Computed values

r2SCAN meta-GGA gives trigonal Ta2Nb3VN6 (space group No. 156) (0% unlike-species pairs, P3m1 ordering) an average volume per atom of 10.5 Å3/atom.
Measurements on Fe3Si (Fm-3m) find a density of 7.191 g/cm³ (single crystal, 293 K). GGA-PBEsol predicts that cubic triiron silicide (space group No. 223) has a density of 7.414 g/cc, a mean NN distance of 2.286 Å, a cell length a of 4.442 Å and a mean bond length between the Fe site and its 14 nearest neighbours of 2.581 Å.